HSE06 ΔSCF gives an N atom (bonded to 2 Si at 1.68 to 1.71 Å and 1 Ga at 1.91 Å; 2.7 Å from the defect's centre; 1.1 Å into the amorphous Si3N4 from the interface at the metal face (0001) of Al0.25Ga0.75N) at an N dangling bond (backed by two Si and one Al) (charge -1; 1.1 Å into the amorphous Si3N4 from the interface at the metal face (0001) of Al0.25Ga0.75N) in a stack of Si<sub>3</sub>N<sub>4</sub> on polar Al<sub>0.25</sub>Ga<sub>0.75</sub>N surfaces (remark: atoms' shifts narrowly missed their lab check; one small model of the interface; includes this model's interface dipole) a shift in the nitrogen 1s core-electron binding energy from its mean inside the pristine Al<sub>0.25</sub>Ga<sub>0.75</sub>N of -1.19 eV.
HSE06 ΔSCF on r²SCAN+rVV10 geometries gives an N atom (bonded to 2 C and Zr; one of 2 alike) of intact adsorbed ZrCp(NMe2)3 on Si(100)-(2×1), with one F on each dimer atom (coverage 0.85 per nm²) (remark: not checked against measurements; at best metastable, as a reacted form is lower) a N 1s core-level binding-energy shift relative to N bonded to 2 C and Zr in gaseous ZrCp(NMe2)3, averaged over 3 such atoms of 0.64 eV.
HSE06 ΔSCF on r²SCAN+rVV10 geometries predicts that an N atom (in C12H29N3Ta; bonded to 2 C and Ta; N-C 1.46 to 1.47 Å, N-Ta 2.02 Å) of the adsorbed product of the step O-H* + Ta(NtBu)(NEt2)3 → O-Ta(NtBu)(NEt2)2* + HNEt2 on hydroxylated monoclinic ZrO2(-111), with 4.5 bridging OH per nm² (coverage 0.75 per nm²) (remark: not checked against measurements; the product may have lower forms) has a core-level N 1s binding-energy shift relative to N bonded to 2 C and Ta in gaseous Ta(NtBu)(NEt2)3 of -0.50 eV.
r²SCAN ΔSCF on r²SCAN+rVV10 geometries gives an N atom (bonded to 2 C and Al; accepting an H bond from O) of intact adsorbed Al(NMe2)3 on amorphous HfO<sub>2</sub> bearing 6.7 OH groups per square nanometer (surface coverage 0.84 nm⁻²) (remark: not checked against measurements; one small patch, and a learned potential made the glass; at best metastable, as a reacted form is lower) a N 1s CLS (reference: N bonded to 2 C and Al in gas-phase Al(N(CH3)2)3) of -0.58 eV, an initial-state part of the N 1s shift (relative to N bonded to 2 C and Al in gaseous Al(NMe2)3) of 0.41 eV and a final-state (screening) part of the N 1s shift (relative to N bonded to 2 C and Al in gaseous Al(NMe2)3) of -0.99 eV.
PBEsol ΔSCF on r²SCAN geometries predicts that a complex of a silicon atom occupying a gallium lattice site and a beryllium atom occupying a gallium lattice site in gallium(III) nitride (GaN) (charge 0, atom: N with 1 Si at 1.75 Å, 2 Ga at 1.98 Å and 1 Be at 2.02 Å, 1.8 Å from the defect) (remark: such values missed their lab check) has a N 1s core-level shift (CLS) referenced to the ideal bulk crystal of -0.01 eV.
r²SCAN ΔSCF on r²SCAN+rVV10 geometries predicts that an N atom (in C8H24N4Ta; bonded to 2 C and Ta, and to Ru of the surface; N-C 1.46 Å, N-Ta 2.32 Å, N-surface Ru 2.15 Å) of reacted Ta(NMe2)5 (split into C8H24N4Ta (on Ru) and C2H6N (on Ru)) on bare Ru(0001) (coverage 0.99 per nm²) (remark: not checked against measurements; other products may be lower) has a core-level N 1s binding-energy shift (relative to N bonded to 2 C and Ta in gaseous Ta(NMe2)5, a mean over 5 such atoms, after adding the adsorbate-free surface's work function) of 0.68 eV, an initial-state part of the N 1s shift (relative to N bonded to 2 C and Ta in gaseous Ta(NMe2)5, a mean over 5 such atoms, after adding the adsorbate-free surface's work function) of 2.88 eV and a final-state (screening) part of the N 1s shift (relative to N bonded to 2 C and Ta in gaseous Ta(NMe2)5, a mean over 5 such atoms, after adding the adsorbate-free surface's work function) of -2.20 eV.
r²SCAN ΔSCF on r²SCAN+rVV10 geometries predicts that an N atom (bonded to C and W, and to Mo of the surface; one of 2 alike) of intact adsorbed W(NtBu)2(NMe2)2 on bare Mo(110) surface (surface coverage 0.65 nm⁻²) (remark: not checked against measurements; partly dissociated, with a bond stretched by over 18%; at best metastable, as a reacted form is lower) has a core-level N 1s binding-energy shift (relative to N bonded to C and W in gaseous W(NtBu)2(NMe2)2, after adding the adsorbate-free surface's work function) of -0.53 eV, an initial-state part of the N 1s shift (relative to N bonded to C and W in gaseous W(NtBu)2(NMe2)2, after adding the adsorbate-free surface's work function) of 1.79 eV and a final-state (screening) part of the N 1s shift (relative to N bonded to C and W in gaseous W(NtBu)2(NMe2)2, after adding the adsorbate-free surface's work function) of -2.32 eV.
r²SCAN ΔSCF gives a complex of an oxygen atom occupying a phosphorus lattice site and a nitrogen atom occupying a phosphorus lattice site in indium(III) phosphide (InP) (charge -1, atom: N with 4 In at 2.20 to 2.34 Å, part of the defect) (remark: such values missed their lab check; one k-point can split like atoms by about 0.3 eV) a N 1s core-level binding energy shift relative to substitutional N on the P site in charge state 0 of -0.73 eV, an initial-state term of ΔE<sub>B</sub>(N 1s) (reference: N on the P site, defect charge 0) of -0.68 eV and a core-hole screening contribution to the N 1s binding-energy shift with respect to substitutional N_P with charge 0 of -0.05 eV.
HSE06 ΔSCF on r²SCAN+rVV10 geometries gives an N atom (in C4H12HfN2; bonded to 2 C and Hf; one of 2 alike) of the adsorbed product of the step O-H* + O-Hf(NMe2)3* → (O)2Hf(NMe2)2* + HNMe2 (earlier: Hf(NMe2)4 binds at O-H and loses NMe2 as HNMe2) on amorphous Ta2O5 with 4.7 OH per nm² (coverage 0.79 per nm²) (remark: not checked against measurements; one small patch, and a learned potential made the glass; the surface is metastable, as it has a lower form; the product may have lower forms) a N 1s BE shift from N attached to 2 C and one Hf in TDMAHf vapor of -0.36 eV.
PBEsol ΔSCF on r²SCAN geometries predicts that a complex of antisite silicon on the nitrogen sublattice and a magnesium atom occupying a silicon lattice site in β-silicon nitride (charge -1, on the N site with 3 Si at 1.73 Å, atom: N with 2 Si at 1.63 to 1.64 Å and 1 Mg at 1.94 Å, 1.9 Å from the defect) (remark: such values missed their lab check) has a N 1s binding energy shift with respect to the corresponding site in the pristine bulk of -2.26 eV and a N 1s XPS chemical shift vs. the mean of all nitrogen sites in the defect-free crystal of -2.16 eV.
PBEsol ΔSCF on r²SCAN+rVV10 geometries predicts that an N atom (bonded to H, N and C) of intact adsorbed benzotriazole on hydroxylated anatase TiO<sub>2</sub>(001) surface (4.7 terminal OH/nm²) (surface coverage 0.78 nm⁻²) (remark: not checked against measurements; the real surface's full reconstruction is left out) has a core-level N 1s binding-energy shift (relative to N bonded to H, C and N in gaseous benzotriazole) of -0.23 eV.
PBEsol ΔSCF on r²SCAN+rVV10 geometries predicts that an N atom (in C8H24N4Ta; bonded to 2 C and Ta, and to W of the surface; one of 3 alike) of reacted Ta(NMe2)5 (split into C8H24N4Ta (on W) and C2H6N (on W)) on bare W(110) (coverage 0.88 per nm²) (remark: not checked against measurements; other products may be lower) has a core-level N 1s binding-energy shift (relative to N bonded to 2 C and Ta in gaseous Ta(NMe2)5, a mean over 5 such atoms, after adding the adsorbate-free surface's work function) of 0.64 eV.
HSE06 ΔSCF predicts that an N atom (bonded to 3 Si at 1.69 to 1.83 Å; 2.6 Å from the defect's centre; 5.1 Å into the amorphous Si3N4 from the interface at the Ga face (0001) of GaN) at an N dangling bond (backed by two Si) (charge 0; spin moment 1 μB; 3.3 Å into the amorphous Si3N4 from the interface at the Ga face (0001) of GaN) in a stack of Si<sub>3</sub>N<sub>4</sub> on polar GaN surfaces (remark: atoms' shifts narrowly missed their lab check; one small model of the interface; the mean of any spin-split line; includes this model's interface dipole) has a shift in the nitrogen 1s core-electron binding energy from its mean inside the pristine GaN of 0.07 eV.
r²SCAN ΔSCF on HSE06 geometries predicts that an N atom (bonded to 1 H at 1.00 Å and 3 Ga at 1.95 Å; bonded to the added H; 1.2 Å into the Al0.25Ga0.75N from the interface at the Ga face (0001) of GaN) at interstitial H (charge +1; 0.2 Å into the Al0.25Ga0.75N from the interface at the Ga face (0001) of GaN) in a stack of pseudomorphic Al0.25Ga0.75N on GaN(0001) (remark: atoms' shifts narrowly missed their lab check; one small model of the interface; the alloy is an ordered stand-in; includes this model's interface dipole) has a shift in the nitrogen 1s core-electron binding energy from its mean inside the pristine GaN of 1.28 eV.
PBEsol ΔSCF on r²SCAN+rVV10 geometries predicts that an N atom (in C12H29N3Ta; bonded to 2 C and Ta) of the adsorbed product of the step O-H* + Ta(NtBu)(NEt2)3 → O-Ta(NtBu)(NEt2)2* + HNEt2 on amorphous InGaZnO<sub>4</sub> bearing 6.9 OH groups per square nanometer (surface coverage 0.86 nm⁻²) (remark: not checked against measurements; one small patch, and a learned potential made the glass; the surface is metastable, as it has a lower form; the product may have lower forms) has a core-level N 1s binding-energy shift relative to N bonded to 2 C and Ta in gaseous Ta(NtBu)(NEt2)3 of -0.60 eV.
r²SCAN ΔSCF on r²SCAN+rVV10 geometries predicts that an N atom (bonded to 2 H, and to Ti of the surface) of intact adsorbed NH2 on TiN(111), with a full layer of NH in the places of the next N (coverage 1.08 per nm²) (remark: not checked against measurements; an idealized termination; at best metastable, as a reacted form is lower; a bond of the surface opens; the hole is probably overscreened in this small cell) has a XPS chemical shift of N 1s vs. N bonded to 3 H in NH<sub>3</sub>(g) (adsorbate-free surface work function added) of -4.22 eV and a final-state (FS) term of the N 1s CLS (ref. N bound to 3 H in NH<sub>3</sub> gas, adsorbate-free surface WF added) of -3.54 eV.
PBEsol ΔSCF on r²SCAN+rVV10 geometries predicts that an N atom (in C4H12NSi; bonded to 2 C and Si, and to Al of the surface) of reacted SiMe3(NMe2) (split into C4H12NSi (on Al and O) and CH3 (on Al)) on clean amorphous Al<sub>2</sub>O<sub>3</sub> surface (surface coverage 0.90 nm⁻²) (remark: not checked against measurements; one small patch, and a learned potential made the glass; other products may be lower) has a N 1s BE shift referenced to N attached to 2 C and one Si in TMSDMA vapor of 1.38 eV.
RPBE ΔSCF on r²SCAN+rVV10 geometries gives an N atom (in C9H24N3Ti; bonded to 2 C and Ti, and to Ti of the surface) of reacted Ti(NEtMe)4 (split into C9H24N3Ti (on Si and Ti) and C3H8N (on Ti)) on clean C54 TiSi<sub>2</sub>(001) surface (surface coverage 0.64 nm⁻²) (remark: not checked against measurements; the thin slab distorts; the surface is metastable, as it has a lower form; other products may be lower) a core-level N 1s binding-energy shift (relative to N bonded to 2 C and Ti in gaseous Ti(NEtMe)4, after adding the adsorbate-free surface's work function) of -0.61 eV.
PBEsol ΔSCF on r²SCAN+rVV10 geometries gives an N atom (in C4H13N2Si; bonded to 2 C and Si, and to In of the surface) of the adsorbed product of the step O-H* + SiH(NMe2)3 → O-SiH(NMe2)2* + HNMe2 on hydroxylated (111) surface of bixbyite-type In<sub>2</sub>O<sub>3</sub> with a bridging OH coverage of 3.4 nm⁻² (surface coverage 0.56 nm⁻²) (remark: not checked against measurements; the product may have lower forms) a N 1s XPS chemical shift vs. gas-phase SiH[N(CH3)2]3 (N bonded to 2 C and Si) of -0.37 eV.
PBEsol ΔSCF on r²SCAN geometries predicts that Zr on Al's site next to interstitial N in wurtzite AlN (P63mc) (charge -2, atom: N with 5 Al at 1.94 to 2.05 Å, 1 Zr at 2.12 Å and 3 N at 2.28 to 2.31 Å, part of the defect) (remark: such values missed their lab check) has a N 1s core-level shift (CLS) referenced to the ideal bulk crystal of -2.89 eV.